compound	symmetry	system	method	remark	result
BaCu6SeTe6	P2	Bi substituting for Te (site 2 of 4), 1 in 12	optB88-vdW	-	calculated HOMO-LUMO energy gap ΔE_HL 0.000 eV
CsRbLi2Br4	Amm2	S substituting for Br (site 2 of 3), 1 in 16	HISS	-	calculated HOMO-LUMO energy gap ΔE_HL 2.897 eV; total spin moment per cell 1 μ_B; largest on-site spin moment 0.677 μ_B
osmium(IV) chloride	Cmmm, #65	neutral Cl vacancy defect (VCl) (1-fold site), 30-atom cell	rVV10	-	calculated HOMO-LUMO energy gap ΔE_HL 0.000 eV
SnGe5Si8	Cm, #8	neutral Ge vacancy defect (VGe) (next to 4 Si), 42-atom cell	r²SCAN	-	calculated HOMO-LUMO energy gap ΔE_HL 0.000 eV
Sn2Si5CGe6	P1, #1	-	HSE	-	calculated HOMO-LUMO energy gap ΔE_HL 0.035 eV
Y3In3TiS8	R-3m, #166	-	r2SCAN+rVV10	-	calculated HOMO-LUMO energy gap ΔE_HL 0.086 eV
Ruddlesden–Popper Ba3Sn2O7	-	vanadium substitutional on Sn, 1 in 4	N12-SX	-	calculated HOMO-LUMO energy gap ΔE_HL 3.046 eV; total spin moment per cell 1 μ_B; largest on-site spin moment 0.928 μ_B
tetragonal zirconium oxide	-	Ni substitutional on Zr (NiZr), 1 in 8	HSE	-	calculated HOMO-LUMO energy gap ΔE_HL 0.000 eV; total spin moment per cell 4 μ_B; largest on-site spin moment 2.079 μ_B
pyrite-type SiN2	-	Cl substitutional on Si (ClSi), 1 in 16	LC-ωPBE	-	calculated HOMO-LUMO energy gap ΔE_HL 5.981 eV; total spin moment per cell 1 μ_B; largest on-site spin moment 0.274 μ_B
barium metavanadate	C2/m, #12	N substitutional on O (N_O) (site 2 of 3), 1 in 36	CAM-B3LYP	-	calculated HOMO-LUMO energy gap ΔE_HL 5.892 eV; total spin moment per cell 1 μ_B; largest on-site spin moment 0.595 μ_B
La3Y6In9Bi2Te16	P1	close pair	HSE	-	calculated HOMO-LUMO energy gap ΔE_HL 0.000 eV
Cd5Se3Te2	Cm, #8	P substitutional on Te (PTe) (site 1 of 2), 1 in 6	HISS	-	calculated HOMO-LUMO energy gap ΔE_HL 0.000 eV
CoC6N6H8O2	C2/m	-	vdW-DF2	-	calculated HOMO-LUMO energy gap ΔE_HL 0.650 eV
LiUO3	R3c	Hg substituting for Li, 1 in 8	HSE	-	calculated HOMO-LUMO energy gap ΔE_HL 1.184 eV; total spin moment per cell 7 μ_B; largest on-site spin moment 1.075 μ_B
Sr2Zn2As3	C2/m, #12	Hg substitutional on Zn (HgZn) (site 1 of 2), 1 in 12	GGA-PBEsol	-	calculated HOMO-LUMO energy gap ΔE_HL 0.000 eV
M'-lutetium orthotantalate	P2/c, #13	Te substitutional on Lu (TeLu), 1 in 4	DD-r2SCANH	doubtful: the k-mesh, or the interpolation on it, may be too coarse	calculated HOMO-LUMO energy gap ΔE_HL 0.000 eV